Calculated properties

- copper in No. 225, Mo solute: DFT-r2SCAN (remark: this method missed its lab check on differences between solutes) equilibrium activation energy of diffusion by vacancies, from its most stable site 1.96 eV
- Ti in P63/mmc, dissolved W: optB86b-vdW on r2SCAN geometries (remark: the same calculation in r2SCAN missed its lab check on differences between solutes; this route is in doubt) equilibrium activation energy of diffusion by vacancies, from its most stable site 2.61 eV